Computed values

BrClNa2 (space group R-3m) was studied in r²SCAN+rVV10, where its mass density equals 2.84 g/cm3, its decomposition energy ΔE_d (compound minus competing phases) equals 6 meV per atom and its atomization energy per atom equals 3.23 eV/atom.
Within DFT (r2SCAN), B4Mn3W (space group Pm) is found to have a mass density of 8.98 g/cm3, a decomposition energy ΔE_d (compound minus competing phases) of 16 meV per atom, an atomization energy per atom of 5.74 eV/atom and a density of states at the Fermi level of 0.23 per eV per atom.
Within DFT (r2SCAN), CuDyRh (space group Imma) is found to have a shear elastic modulus of 43 GPa and a Young's modulus of elasticity of 117 GPa.
BaIn2Mg2 (space group I4/mmm) was studied in r²SCAN+rVV10, where its mass density equals 4.68 g/cm3, its decomposition energy ΔE_d (compound minus competing phases) equals -20 meV per atom, its atomization energy per atom equals 2.65 eV/atom and its density of states at the Fermi level equals 0.43 per eV per atom.
Within r²SCAN+rVV10, CsTl4Bi2 (space group Cmmm) is found to have an E_f of -0.2 eV/atom.
Within r²SCAN+rVV10, the (101) AgCuHgSe4Sn surface (space group I-4) is found to have a surface energy per unit area of 0.4 J/m².
Within r²SCAN+rVV10, Cd5S4Se (space group I-4m2) is found to have a B_0 of 61 GPa.
Within DFT (r2SCAN), GeNbPd (space group Pnma) is found to have a net magnetization of 0.0 μB/atom.
Within DFT (r2SCAN), CrCuS4Zr (space group Imma) is found to have an E_f of -1.2 eV/atom.
Within DFT (r2SCAN), Ni3N (nickel nitride) (space group P6_322) is found to have an equilibrium crystal shape (ECS) elongation of 1.04, a flatness of the equilibrium crystal shape of 1, a proportion of the equilibrium particle surface occupied by the dominant facet type of 43 %, a weighted surface energy of the Wulff shape of 1.78 J/m², a formation energy E_f of 5 nm NPs of 0.160 eV/atom and an equilibrium crystal shape (ECS) sphericity Ψ of 0.96.
RbZn4P3 (space group P4/mmm) was studied in G0W0 from r²SCAN, where its calculated difference between the direct and fundamental G0W0 band gaps without excitonic effects equals 0.00 eV.
AlGeNi6 (space group P4/mmm) was studied in DFT (r2SCAN), where its E_f equals -0.3 eV/atom.
FeGeMn2N (space group P4/mmm) was studied in DFT (r2SCAN), where its E_f equals -0.3 eV/atom.
Within DFT (r2SCAN), Ga2O8V3 (space group Cmce) is found to have a B_0 of 174 GPa.
Within DFT (r2SCAN), C2ErMo (space group Pnma) is found to have an E_f of -0.4 eV/atom.
Within hybrid DFT (HSE06), AgCdGaS3 (space group Cm) is found to have a calculated minimum direct band gap of 1.56 eV and a calculated band gap with SOC of 1.54 eV.
GaHgSbTe (space group R3m) was studied in DFT (r2SCAN), where its shear elastic modulus equals 22 GPa and its Young's modulus of elasticity equals 58 GPa.
Cd3PdRb (space group Imma) was studied in r²SCAN+rVV10, where its mass density equals 6.24 g/cm3, its decomposition energy ΔE_d (compound minus competing phases) equals 72 meV per atom, its atomization energy per atom equals 2.02 eV/atom and its density of states at the Fermi level equals 0.40 per eV per atom.
Within r²SCAN+rVV10, the (22-3) Be5Se2Te3 surface (space group C2) is found to have a surface energy per unit area of 0.6 J/m².
La2ZnO4 (space group P42/ncm) was studied in hybrid DFT (HSE06), where its calculated E_g equals 3.1 eV.
Within DFT (r2SCAN), C14 Os2Zr is found to have a mass density of 15.60 g/cm3, a decomposition energy ΔE_d (compound minus competing phases) of -10 meV per atom, an atomization energy per atom of 7.74 eV/atom and a density of states at the Fermi level of 0.80 per eV per atom.
Within DFT (r2SCAN), Al10O19Si2 (space group Pm) is found to have an ion-clamped dielectric constant (r²SCAN) of 2.64.
NaSmTe2 (space group R-3m) was studied in the study of doping limits (r²SCAN+rVV10, against HSE06's band edges), where its E_C − E_F at the n-type doping limit equals -0.50 eV, its p-type dopability limit above the valence band edge equals 0.09 eV and its lower of the n-type and p-type doping limits equals -0.50 eV.
Within r²SCAN+rVV10, B2Fe2Ta (space group I4/mmm) (remark: the magnetic order is undecided) is found to have a largest atomic magnetic moment of 1.99 Bohr magnetons, a μ_0M of 0.00 T, an absolute value of the spin polarization at E_F of 0.00 % and a FM stabilisation energy against the most favourable competing order of -1 meV per magnetic atom.
Within DFT (r2SCAN), Nb15VN20 (space group Cm) is found to have an E_f of -1.2 eV/atom.
B2BaO6Pb (space group R-3) was studied in r²SCAN+rVV10, where its E_f equals -2.4 eV/atom.
Within r²SCAN, harmonic, Rh2W (space group Pnma) is found to have a softest optical mode frequency at the Γ point (r2SCAN, negative for an unstable mode) of 112 cm⁻¹, a maximum Γ-point phonon frequency ω_max (r²SCAN, no non-analytic term correction) of 257 cm⁻¹, a softest cell-doubling zone-boundary phonon in r2SCAN (imaginary frequencies given as negative) of 61 cm⁻¹, a wavenumber of the largest imaginary mode at the r²SCAN level (written as negative, 0 if absent) of 0 cm⁻¹, a maximum phonon frequency (r2SCAN) of 265 cm⁻¹ and an average phonon frequency (r2SCAN) of 176 cm⁻¹.
Within RPA, on RPBE's structures, the (100) HfNTi surface (space group Cmmm) is found to have an E_ads^RPA(CO) of -2.05 eV.
palmierite-type Ba3Nb2O8 was studied in HSEsol, where its calculated E_g equals 6.1 eV.
Within DFT (PBEsol), the (0001) BLuSi surface (space group P-6m2) is found to have a surface energy per unit area of 1.9 J/m².
Within DFT (r2SCAN), AsNiOSc (space group P4/nmm) is found to have a V/N of 14 Å^3/atom.
IrMn3Sc2 (space group C2/m) was studied in DFT (r2SCAN), where its E_f equals -0.5 eV/atom.